First-principles data

Compound  Symmetry  System  Functional  Remark  Result
(001) silicon with HfO₂ over an interlayer of SiO₂  -  O vacancy (charge +2; 1.6 Å into the amorphous HfO2 from the SiO2/HfO2 interface nearest the channel's upper face; nearest its centre are O at 1.1 Å, O at 1.5 Å and Hf at 2.0 Å) in a stack  PBEsol on HSE06 geometries  atoms' shifts narrowly missed their lab check; one small model of the interface; includes a wider rearrangement of the stack; atoms move off their sites; the defect has rebonded away from its first site  initial-state O 1s binding energy shift due to the defect, for a single atom 1.1 Å from the defect centre 0.58 eV; initial-state O 1s binding energy shift due to the defect, for a single atom 1.5 Å from the defect centre 0.16 eV; initial-state Hf 4f binding energy shift due to the defect, for a single atom 2.0 Å from the defect centre 0.06 eV; initial-state Hf 4f binding energy shift due to the defect, for a single atom 2.1 Å from the defect centre 0.19 eV; initial-state Hf 4f binding energy shift due to the defect, for a single atom 2.5 Å from the defect centre -0.30 eV; initial-state O 1s binding energy shift due to the defect, for a single atom 2.7 Å from the defect centre 0.50 eV
hydroxylated α-Al₂O₃(0001) surface bearing 15.3 bridging OH per nm²  -  reaction O-H* + TiF4 → O-TiF3* + HF (first ligand exchange), 1.37 nm² cell  RPBE//r²SCAN+rVV10  not checked against measurements  energy of adsorption of the unreacted species (exothermic taken as negative) 0.31 eV; ΔE_rxn (separated reactants → separated products) 0.07 eV; energy of reaction with all products still adsorbed, relative to the isolated reactants -0.37 eV; ΔE_des (gaseous product) 0.43 eV
amorphous SiO₂ capacitor with Ru(0001) electrodes and 1.1 excess O atoms per nm²  -  Ru atom (bonded to 1 O at 1.93 Å and 9 Ru at 2.55 to 2.75 Å; bonded to the added O; 4.1 Å into the electrode from the electrode's other outer plane) at interstitial O (3.5 Å into the electrode from the electrode's outer plane) in a stack  LAK ΔSCF on r²SCAN geometries  atoms' shifts narrowly missed their lab check; one small model of the interface  defect-induced shift in the Ru 3d binding energy of the same atom 0.23 eV
rearranged form of bare monoclinic HfO2(001), then modified (O replaced by 2 F: 5.7 per nm²)  -  recoil ejection of HfF from the surface, kick along the outward normal to the group HfF as a whole, which has 3 Hf-O and 3 Hf-F bonds to the surface and whose Hf lies 1.69 Å below the highest atom, 1.06 nm² cell at 0 K  r²SCAN+rVV10 on r²SCAN geometries  not checked against measurements  unrelaxed removal energy of neutral HfF (all atoms fixed) 21.21 eV
H-terminated Si(001)-(2×1) under +1.5% in-plane strain  -  neutral Te atom on Si's site, 2.44 nm² cell  HSE06-D3(BJ)//r²SCAN+rVV10  r2SCAN+rVV10 missed its lab check; includes a rearrangement of the surface; its electronic state is in doubt  E_seg(9→3), site below a dimer row, negative = favourable -0.18 eV
β-Si3N4(0001) with 6.0 NH2 and 6.0 NH per nm²  -  reaction N-H* + Ta(NtBu)(NEt2)3 → N-Ta(NHtBu)(NEt2)3* (addition across a double bond), 1.50 nm² cell  r²SCAN+rVV10  not checked against measurements  energy of adsorption of the unreacted species (exothermic taken as negative) -1.02 eV; reaction energy ΔE_r with respect to the isolated reactants 0.29 eV; ΔE from isolated reactants to the product in its lowest-energy configuration found -0.56 eV
aqueous cleavage of the Ge-Ge bond of GeH3-GeH3 (a cluster model of germanium) by OH⁻ with N(CH3)4⁺  -  3 further explicit waters, etchant at 1 mol/L, its parts already together, direct path with no adduct  PBE0-D3(BJ)/SMD//B3LYP-D4  this method missed its lab check  free energy of the pre-reaction complex with respect to the isolated reactants at 25 °C 21.5 kJ mol⁻¹; Gibbs free energy of TS1 (Ge–O formation, Ge–Ge cleavage and H transfer) relative to the separated reactants at 25 °C 89.2 kJ mol⁻¹; relative Gibbs energy ΔG of the intermediate (bond cleaved, incoming group bound to the central atom, 25 °C, separated reactants as zero) 74.3 kJ mol⁻¹; ΔG_PC relative to isolated reactants (T = 25 °C) 34.8 kJ mol⁻¹
gas-phase abstraction Ru(chd)(CO)3 + F → Ru(cyclo[CH2CHCHCHCHCH])(CO)3 + HF  -  chd: 1,3-cyclohexadiene  ωB97X-D3(BJ)  -  r(C–H) of the reacting bond in the first reactant 1.10 Å; C-H Mayer BO (reacting bond, reactant 1) 0.94; Ru partial charge in the first reactant (Hirshfeld scheme) 0.28 e; reaction-centre C charge in the first reactant by Hirshfeld partitioning -0.08 e
amorphous In-Ga oxide (In:Ga = 1:1)  -  O atom (neighbours Ga at 1.84 Å (which has 4 O), Ga at 1.84 Å (4 O), In at 2.16 Å (6 O); 3.86 Å from the defect) at an O vacancy (charge 0; the missing O was bonded to 1 In and 2 Ga; nearest metals Ga at 1.4 Å, In at 1.9 Å, Ga at 2.2 Å, In at 3.6 Å and Ga at 3.7 Å)  r²SCAN ΔSCF  not checked against measurements; a learned potential made the glass  ΔBE(O 1s) relative to the O mean in the defect-free film 0.44 eV
acetic acid adsorbed on GaN(10-10), with one NH2 on each top Ga and one H on each top N  -  coverage 1.01 per nm², reacted: split into C2H3O2 (unbound) and H (on N), 1 O-H bond opened  rev-vdW-DF2//r²SCAN+rVV10  not checked against measurements; other products may be lower  reactive adsorption energy from the gas (negative if exothermic) -1.15 eV
hafnium(IV) carbide  No. 225  hafnium vacancy migration, self-diffusion, rich limits set by the pure elements or spontaneous vacancies, ignoring other compounds  optB86b-vdW on r²SCAN geometries  the same calculation in r2SCAN missed its lab check; a lower path may be missing; diffusion in real samples may be far faster  activation energy of diffusion with equilibrium vacancies, Hf-rich 13.13 eV; activation energy of diffusion with equilibrium vacancies, C-rich 11.71 eV
the aqueous cleavage of the Si-O bond of Si(NH2)(OH)2-OSiH3 (a cluster model of silicon oxynitride) by H3PO4 with H3O⁺  -  3 further explicit waters, etchant at 1 mol/L, its parts already together, associative path  PBE0-D3(BJ)/SMD//B3LYP-D4  this method missed its lab check  relative free energy ΔG of the adduct INT3 at 25 °C with the separated reactants as reference -3.2 kJ mol⁻¹; relative Gibbs free energy of transition state 4 at 25 °C (Si–O bond cleavage and H transfer, separated reactants = 0) 24.0 kJ mol⁻¹; free energy of the adduct INT4 relative to the isolated reactants at 25 °C -34.0 kJ mol⁻¹; G(TS5) − G(separated reactants) for H transfer at 25 °C -3.3 kJ mol⁻¹; free-energy difference at 25 °C (fifth intermediate, an adduct, minus separated reactants) 4.6 kJ mol⁻¹; Gibbs free energy of TS6 (Si-O bond cleavage) relative to the separated reactants at 25 °C 9.3 kJ mol⁻¹
decomposition of Co(CO)₃(NO)* to Co(CO)₂(NO)* + CO* on the (110) face of CoAl terminated by both aluminum and cobalt and carrying 14.3 Al adatoms per square nanometer  -  0.91 nm² cell  RPBE//rev-vdW-DF2  the surface itself rearranges; the layer rearranges into a lower form than its reference; an adsorbed state may be short-lived; only an estimate, as no saddle converged  barrier height from the adsorbed reactant to the transition state 0.39 eV
boron nitride  No. 216  substitutional vanadium on the boron site, net spin 1 μB at charge +1 and 2 μB at charge 0  HSE06  such values missed their lab check  relaxation energy in charge state +1, from the equilibrium geometry of charge state 0 0.51 eV; S (q = +1, from the q = 0 geometry) 4.3; effective phonon energy at charge +1, +1/0 configuration coordinate 106 meV; relaxation energy in charge state 0, from the equilibrium geometry of charge state +1 0.54 eV; S (q = 0, from the q = +1 geometry) 4.4; effective phonon energy at charge 0, +1/0 configuration coordinate 110 meV
amorphous mixed oxide of indium, gallium and zinc in the atomic proportions 1:2:1  -  O atom (bonded to 3 Ga at 1.84 to 1.98 Å), defect-free, quenched sample 8  r²SCAN with semicore states  such values missed their lab check; a learned potential made the glass  ¹⁷O C_Q 4.78 MHz
α-cristobalite SiO2(101) with 4.9 single silanols per nm²  -  C atom (in C4H12NO3Si; bonded to 3 H and C; C-C 1.52 Å) of the adsorbed product of the step O-SiH2(NEt2)* + O3 → O-SiH2(NEtCHMe-OOOH)* (earlier: SiH2(NEt2)2 binds at O-H and loses NEt2 as HNEt2), coverage 0.61 per nm²  PBEsol ΔSCF on r²SCAN+rVV10 geometries  its lab check passed, but had no case like this; the product may have lower forms  BE(C 1s) relative to E_vac of the surface prior to adsorption (single-line experimental calibration) 290.07 eV